compound	symmetry	case	functional	result
hannebachite (Ca₂(SO₃)₂·H₂O)	-	-	r2SCAN	K0 57 GPa
BaGe₂Mg₂	I4/mmm	-	r2SCAN	single-crystal elastic constant C11 111 GPa; single-crystal elastic constant C12 14.9 GPa; single-crystal elastic constant C13 27.3 GPa; single-crystal elastic constant C33 76.8 GPa; single-crystal elastic constant C44 48.1 GPa; single-crystal elastic constant C66 35.2 GPa
Np₂S₆Tl₃U	C2/m	237Np nuclear gamma resonance (NGR) spectrum	r2SCAN+rVV10	neptunium isomer shift referenced to NpAl₂ 22 mm/s
La3SiBr3	I4132	-	r2SCAN+rVV10	reflection dip wavelength λ_dip 660 nm; R at the reflectance dip 17 %
Cr₈Nb₃W	P3m1	-	r2SCAN	normalized volume derivative of the magnetic moment, (V/M)(dM/dV) 33.8; hydrostatic bulk modulus 202 GPa
Pt6CuGa	Fm-3m	-	r2SCAN	imaginary part of the interband dielectric function at 3 eV 14; imaginary part of the interband dielectric function at 5 eV 6.0
Ag₂BaGeS₃Te	P1	-	r2SCAN+rVV10	4d orbital population per Ag atom (occupied states) 9.8; occupied Ag 4d band centre relative to the VBM -4.26 eV; 5p orbital population per Ba atom (occupied states) 6.0; occupied Ba 5p band centre relative to the VBM -13.62 eV; 4s orbital population per Ge atom (occupied states) 1.2; occupied Ge 4s band centre relative to the VBM -10.96 eV
Y2C electride	R-3m	-	r2SCAN+rVV10	⟨ε2^inter⟩ (800–2500 nm) 12